Simulation summary

We ran r²SCAN ΔSCF on HSE06 geometries on a C atom (bonded to 1 H at 1.09 Å and 3 Si at 1.87 to 1.88 Å; bonded to the added H; 3.4 Å into the 4H-SiC from the interface at the C face (000-1) of 4H-SiC) at interstitial H (charge +1; 2.3 Å into the 4H-SiC from the interface at the C face (000-1) of 4H-SiC) in a stack of nitrogen-containing SiO2 on the ±(0001) surfaces of 4H-SiC (remark: atoms' shifts narrowly missed their lab check; one small model of the interface) and found that its core-level C 1s binding-energy shift (relative to the same atom without the defect) is 0.41 eV.
When a C atom (in C2H5Zn; bonded to 2 H, C and Zn) of reacted ZnEt2 (split into C2H5Zn (on Ru) and C2H5 (on Ru)) on O-precovered Ru(0001) (0.25 ML, hcp sites, 2×2) (surface concentration Γ = 0.57 nm⁻²) is calculated with r²SCAN ΔSCF on r²SCAN+rVV10 geometries (remark: not checked against measurements; other products may be lower), the core-level C 1s binding-energy shift (relative to C bonded to 2 H, C and Zn in gaseous ZnEt2, after adding the adsorbate-free surface's work function) is -1.17 eV, the initial-state part of the C 1s shift (relative to C bonded to 2 H, C and Zn in gaseous ZnEt2, after adding the adsorbate-free surface's work function) is 0.98 eV and the final-state (screening) part of the C 1s shift (relative to C bonded to 2 H, C and Zn in gaseous ZnEt2, after adding the adsorbate-free surface's work function) is -2.15 eV.
We ran PBEsol ΔSCF on r²SCAN+rVV10 geometries on a C atom (in C8H19O3Ti; bonded to O and 3 C; one of 2 alike) of the adsorbed product of the step O-Ti(OtBu)3* + H2O → O-Ti(OH)(OtBu)2* + tBuOH (earlier: Ti(OtBu)4 binds at O-H and loses OtBu as tBuOH) on hydroxylated anatase TiO2(001) surface (4.7 terminal OH/nm²) (surface concentration Γ = 0.78 nm⁻²) (remark: not checked against measurements; the real surface's full reconstruction is left out; the product may have lower forms) and found that its core-level C 1s binding-energy shift (relative to C bonded to O and 3 C in gaseous Ti(OtBu)4) is 0.16 eV.
We ran HSE06 ΔSCF on r²SCAN+rVV10 geometries on a C atom (in CH3Al; bonded to 3 H and Al) of reacted AlHMe2 (split into CH3Al (on F) and CH4 (with no bond to the surface)) on fluorinated (-111) face of monoclinic-phase HfO2 carrying 18.3 fluorine atoms per square nanometer (surface concentration Γ = 0.76 nm⁻²) (remark: not checked against measurements; the surface is metastable, as it has a lower form; other products may be lower) and found that its core-level C 1s binding-energy shift (relative to C bonded to 3 H and Al in gaseous AlHMe2) is 1.19 eV.
When a C atom (bonded to 3 H and C; one of 4 alike) of intact adsorbed Si(OEt)4 on dehydrated amorphous SiO2 surface exposing strained silicon atoms and bearing 1.4 free OH groups per square nanometer (surface concentration Γ = 0.69 nm⁻²) is calculated with r²SCAN ΔSCF on r²SCAN+rVV10 geometries (remark: not checked against measurements; one small patch, and a learned potential made the glass; the surface is metastable, as it has a lower form; at best metastable, as a reacted form is lower), the core-level C 1s binding-energy shift (relative to C bonded to 3 H and C in gaseous Si(OEt)4) is 0.56 eV, the initial-state part of the C 1s shift (relative to C bonded to 3 H and C in gaseous Si(OEt)4) is 1.14 eV and the final-state (screening) part of the C 1s shift (relative to C bonded to 3 H and C in gaseous Si(OEt)4) is -0.58 eV.
When a C atom (bonded to 3 H and C; one of 3 alike) of intact adsorbed dicobalt hexacarbonyl tert-butylacetylene on monoclinic ZrO2(-111) hydroxylated to 4.5 bridged OH groups/nm² (surface concentration Γ = 0.75 nm⁻²) is calculated with r²SCAN ΔSCF on r²SCAN+rVV10 geometries (remark: not checked against measurements; at best metastable, as a reacted form is lower; less sure, as electrons probably drifted into a level that the hole pulls down), the core-level C 1s binding-energy shift (relative to C bonded to 3 H and C in gaseous CCTBA) is -0.77 eV and the final-state (screening) part of the C 1s shift (relative to C bonded to 3 H and C in gaseous CCTBA) is -0.81 eV.
When Fe_i in 4H-silicon carbide (4H polytype, charge -2, atom: C with 4 Si at 1.78 to 1.95 Å and 1 Fe at 2.03 Å, 2.0 Å from the defect) is calculated with r²SCAN ΔSCF (remark: such values missed their lab check), the core-level C 1s binding-energy shift (relative to the same site in the perfect crystal) is -0.94 eV, the core-level C 1s binding-energy shift (relative to the mean over C's sites in the perfect crystal) is -0.97 eV, the initial-state part of the C 1s shift (relative to the same site in the perfect crystal) is -0.76 eV and the final-state (screening) part of the C 1s shift (relative to the same site in the perfect crystal) is -0.18 eV.
We ran RPBE ΔSCF on r²SCAN+rVV10 geometries on a C atom (in C4CoO4; bonded to O and Co; C-O 1.14 Å, C-Co 1.78 Å; one of 4 alike) of reacted Co2(CO)8 (split into 2 × C4CoO4 (on Co and Si)) on clean CoSi2(111) with the surface stacking sequence Si/Co/Si (surface concentration Γ = 0.91 nm⁻²) (remark: not checked against measurements; other products may be lower) and found that its core-level C 1s binding-energy shift (relative to C bonded to O and Co in gaseous Co2(CO)8, a mean over 6 such atoms, after adding the adsorbate-free surface's work function) is -1.95 eV.